First-principles data

Crystal & System & Method & Remark & Result \\
\hline
3-layer stack of InSe in AbbA BccB AbbA stacking & registry given bottom first, anions in caps, symmetric dual-gate FET doping, electronic T = 300 K, frozen ions & rev-vdW-DF2 & not checked against measurements & fractional carrier population of layer 1 from the bottom at a p-type doping of 3×10¹³ cm⁻² 0.29; fractional carrier population of layer 2 from the bottom at a p-type doping of 3×10¹³ cm⁻² 0.43; fractional carrier population of layer 3 from the bottom at a p-type doping of 3×10¹³ cm⁻² 0.29; fractional carrier population of layer 1 from the bottom at a p-type doping of 1×10¹³ cm⁻² 0.27; fractional carrier population of layer 2 from the bottom at a p-type doping of 1×10¹³ cm⁻² 0.46; fractional carrier population of layer 3 from the bottom at a p-type doping of 1×10¹³ cm⁻² 0.27 \\
two-layer HfSe$_{2}$ with antiparallel alignment and atomic planes ordered AbC AcB from bottom to top & registry given bottom first, anions in caps, symmetric dual-gate FET doping, electronic T = 300 K, frozen ions & rev-vdW-DF2 with spin-orbit coupling & not checked against measurements & fractional carrier population of layer 1 from the bottom at a p-type doping of 3×10¹³ cm⁻² 0.56; fractional carrier population of layer 2 from the bottom at a p-type doping of 3×10¹³ cm⁻² 0.44; fractional carrier population of layer 1 from the bottom at a p-type doping of 1×10¹³ cm⁻² 0.63; fractional carrier population of layer 2 from the bottom at a p-type doping of 1×10¹³ cm⁻² 0.37; fractional carrier population of layer 1 from the bottom at a p-type doping of 0.3×10¹³ cm⁻² 0.72; fractional carrier population of layer 2 from the bottom at a p-type doping of 0.3×10¹³ cm⁻² 0.28 \\